Computed values

At the r2SCAN ΔSCF level, an O atom (of a hydroxyl; neighbours Zn at 2.07 Å (which has 4 O), In at 2.17 Å (6 O), In at 2.29 Å (6 O); H at 0.991 Å; 0.99 Å from the defect) at interstitial H (charge -1; as a hydroxyl; nearest metals In at 2.5 Å, In at 2.5 Å, In at 2.8 Å, Zn at 2.8 Å and In at 3.0 Å) in InGaZnO$_{4}$ (amorphous, quench rate = 270 K/ps) (remark: a learned potential made the glass; metals trap two of the electrons, and in HSE06 such forms are almost never as stable as charge +1; without the cell's charged background, about 0.2 eV higher per unit of positive charge) shows a core-electron binding energy shift ΔCEBE of O 1s from the O mean in the defect-free film of 1.22 eV.